At the r²SCAN+rVV10 level, an O atom (in C12H28HfO4; bonded to C and Hf; one of 3 alike) of reacted Hf(OiPr)4 (split into C9H21HfO3 (on O) and C3H7O (on Si)) on amorphous SiO₂ surface with Si-CH₃ species at an areal density of 4.1 nm⁻² (surface concentration Γ = 0.34 nm⁻²) (remark: one small patch, and a learned potential made the glass; other products may be lower) shows a bond length d(O-C) of 1.41 Å, a bond length d(O-Hf) of 1.95 Å and a z coordinate relative to the highest non-hydrogen atom of the slab without adsorbate of 2.1 Å.
According to binary-encounter-Bethe (BEB) theory on G0W0 levels//ωB97X-D3(BJ), gaseous GeCl2(OMe) (name: dichloro(methoxo)germanium) (remark: not checked against measurements) has a total cross section for ionization by electron impact at 70 eV of 14.6 Å², a total cross section for ionization by electron impact at 100 eV of 14.1 Å², a total cross section for ionization by electron impact at 200 eV of 11.1 Å², a total cross section for ionization by electron impact at 500 eV of 6.41 Å² and a total cross section for ionization by electron impact at 1000 eV of 3.86 Å².
At the PBEsol on rescaled r²SCAN geometries level, He in an interstitial position (Heᵢ) in aluminum (Al) in Fm3̄m, No. 225 (alternative low-energy site, He coordinated by 4 Al, 1.72 Å from the nearest ideal Al position) (remark: not checked against measurements) shows a ΔE without ZPE vs. the lowest-energy r2SCAN site (He next to 6 Al) of 0.17 eV.
According to r²SCAN with half a core hole, an O atom (neighbours Zn at 1.92 Å (which has 4 O), Zn at 1.98 Å (4 O), Zn at 2.01 Å (4 O), In at 2.25 Å (5 O)) in amorphous InZnO_x (In/Zn = 1/5) (melt-quench model no. 1, without defects, 1 eV smearing, energy calibration from the experimental ZnO peak position) (remark: not checked against measurements; a learned potential made the glass) has an O K-edge absorption intensity at the top of peak 1 of 3 (as a cross section) of 0.85 Mb, a cross section at the 2nd of 3 maxima in the O K-edge NEXAFS of 1.12 Mb and a maximum cross-section of the 3rd of 3 peaks in the O K-edge absorption spectrum of 0.41 Mb.